DFT results

| Formula | Symmetry | Case | Method | Remark | Result |
|---|---|---|---|---|---|
| initially bare amorphous Al2O3, after adsorbing 14.4 HF per nm² | - | 1.11 nm² cell | HSE06//r2SCAN+rVV10 | a rebuilt layer, which a real surface needn't reach; one patch of a glass that a learned potential made; the slab may be too thin | vacuum potential energy step change from the unmodified surface, relative to the deep-slab potential -0.02 eV |
| otherwise uncovered (10-10) surface of GaN | - | reaction NH3(g) + H* → NH2* + H2(g) (exchange with a surface group; the molecule's H atom bonds to the surface group's H atom, and the rest of the molecule stays on the surface) at a surface Ga atom, 1.32 nm² supercell | HSE06-D3(BJ)//r2SCAN+rVV10 | not checked against measurements | surface reaction barrier from the adsorbed reactant, E_act 1.94 eV; ΔE‡ measured from the infinitely separated reactants 0.22 eV; activation energy of the reverse reaction starting from the adsorbed products 0.54 eV |
| polar orthorhombic ZrO2 (space group 29) with a cation-site Ti fraction of 9.38% | - | σ = 0, Zr29Ti3O64 SQS (one configuration), homogeneous P reversal through P4_2/nmc | DFT-LDA | not checked against measurements | energy barrier to polarisation reversal, ΔE_b 34.4 meV per formula unit; energy of the polarization-reversed state with respect to the starting state, for a fixed dopant arrangement 2.8 meV per formula unit; half the switched polarization along c 56.2 μC cm⁻² |
| amorphous form of Ga2O3 | - | O atom (bonded to 3 Ga; 2.26 Å from the defect) at an O vacancy (charge +2; the missing O was bonded to 4 Ga; nearest metals Ga at 1.9 Å, Ga at 2.1 Å, Ga at 2.4 Å, Ga at 2.6 Å and Ga at 3.1 Å) | r2SCAN meta-GGA | such values missed their lab check; a learned potential made the glass | ¹⁷O quadrupole coupling constant (C_Q) 2.80 MHz; EFG asymmetry parameter η 0.24 |
| oxygen-vacancy–hydrogen complex near the interface of an amorphous HfO2 film on amorphous InGaZnO4 | - | at a depth of 0.0 Å in amorphous HfO2 from interface 1 | HSE06 hybrid DFT | one site in one model; includes a wider rearrangement of the stack; a lower structure may be missing; the passivant doesn't stay bonded at the defect; its depth differs with its charge; not checked against measurements | H binding energy with E_F at the valence band edge of a-InGaZnO4 (free-atom reference, positive = bound) 5.67 eV; dissociation energy for release of a free H atom, E_F at midgap of a-InGaZnO4 4.35 eV; energy gain on capture of a free H atom (positive if bound), Fermi level at the a-InGaZnO4 conduction band minimum 3.04 eV |
| one tin atom incorporated on the aluminum sublattice in the outermost plane of the aluminum-terminated (110) face of Al3Ta | - | - | rev-vdW-DF2 | this method missed its lab check on pure metals | ΔE_sub for host + α-Sn(s) → Sn-substituted host + Al(s) -0.06 eV; energy of segregation from the corresponding site 5.3 Å deep to this site (negative if favorable) -1.12 eV |
| In-Ga-Zn oxide (amorphous, 4:2:3 metal atomic ratio) | - | O atom (bonded to 3 In; 3.15 Å from the defect) at an O vacancy holding one H (charge -1; as H on metal; the missing O was bonded to 2 In and 1 Zn; nearest metals In at 1.7 Å, In at 2.1 Å, Zn at 2.1 Å, In at 3.4 Å and In at 3.5 Å) | HSE06 on r2SCAN geometries | such values missed their lab check; a learned potential made the glass; metals trap two of the electrons, and in HSE06 such forms are almost never as stable as charge +1; the sign means little, as η is near 1 | ¹⁷O quadrupole coupling constant (C_Q) 3.45 MHz |
| Ta(NMe2)5 adsorbed on W(110), with half a layer of O in threefold hollows (2×1) | - | associative (non-dissociative) adsorption at 0.88 nm⁻² | rev-vdW-DF2 | not checked against measurements | E_slab+ads − E_slab − E_ads,free -1.12 eV |
| fragmentation of surface-bound MoO(NH)(OH)Cl into surface-bound MoO(NH)Cl and OH on the (001) face of beta-Mo2N terminated by molybdenum and nitrogen | - | - | optB88-vdW//rev-vdW-DF2 | the same calculation in rev-vdW-DF2 missed its lab check | activation barrier relative to the adsorbed reactant 0.95 eV |
| a-InGaO (In:Ga = 1:5) | - | O atom (bonded to 1 In and 2 Ga; 3.09 Å from the defect) at interstitial H (charge -1; as a hydroxyl; nearest metals Ga at 2.5 Å, Ga at 2.5 Å, Ga at 2.7 Å, Ga at 3.0 Å and Ga at 3.1 Å) | r2SCAN meta-GGA | not checked against measurements; a learned potential made the glass; metals trap two of the electrons, and in HSE06 such forms are almost never as stable as charge +1; includes a lasting rearrangement of the glass; without the cell's charged background, about 0.2 eV higher per unit of positive charge; with the core hole its sign may differ | initial-state O 1s core-level binding energy shift relative to the O average in the defect-free film -0.07 eV; initial-state chemical shift of the O 1s XPS binding energy from the same atom's defect-free value -0.01 eV |
| near-interface O dangling-bond defect (O bonded to two Hf) with additional H in a-HfO2/monolayer WSe2 | - | at a depth of 1.0 Å in amorphous HfO2 from interface 2 | HSE06+D3(BJ) | one site in one model; a lower structure may be missing; not checked against measurements | passivation reaction energy (negative if exothermic) exchanging atoms with H2 molecules (Fermi level at mid-gap of monolayer WSe2) -0.91 eV |
| FeSi-type RuSi | P213 | H on Si's site | HSE06 hybrid DFT | this charge state isn't settled | shortest H–Ru separation, defect charge -1 1.80 angstrom; H dopant offset from the lattice site at q = -1 0.96 angstrom; shortest H–Ru separation, defect charge -2 1.79 angstrom; H dopant offset from the lattice site at q = -2 0.99 angstrom; shortest H–Ru separation, defect charge -3 1.84 angstrom; H dopant offset from the lattice site at q = -3 0.98 angstrom |